## C1 N1 Ti1 W1 (Cm), same cell size and shape as TiNbCN
DFT (PBEsol) results
N(E) within ~0.4 eV of E_F: 0.416 states/eV per atom